Simulation summary

| Formula | Symmetry | Case | Method | Result |
|---|---|---|---|---|
| actinium nickel chromium oxide Ac2NiCrO6 | C2/m, no. 12 | transition: Curie | r²SCAN+U fit to orders | mean-field Curie temperature by the fit to orders 193 K; Curie-Weiss temperature by the fit to orders 193 K; magnon bandwidth by the fit to orders 112 meV; spin-wave stiffness by the fit to orders 62 meV Å² |
| sodium calcium phosphide NaCaP | F-43m, no. 216 | - | PBE | theoretical band gap 1.9 eV |